Calculated properties

hybrid DFT (HSE06) predicts that Y₂HfN₃ [I4/mmm] has an electronic density of states near the Fermi level (within about 0.4 eV) of 0.152 states/eV per atom.
hybrid DFT (HSE06) gives a (1 1 0)-oriented Y₂NiF₈ surface [C2/m] (5.5 Å film) a magnetization M of 0.18 μB/atom.
hybrid DFT (HSE06) gives a (0 1 0)-oriented PtSi₂ surface [Pnnm] (12.0 Å film) a calculated E_g of 0.00 eV.
hybrid DFT (HSE06) gives a substitutional Pb impurity at the In site (5-fold site) in BaIrPdIn₂ [Cmme] (1 in 12) a ΔE_sub of 0.23 eV.